Computed values

We ran PBE+D4+SOC on a sheet of MgCdCl4 (+4% uniaxial strain in its plane, at right angles to a shortest lattice vector) and found that its ionization potential (IP) is 7.82 eV.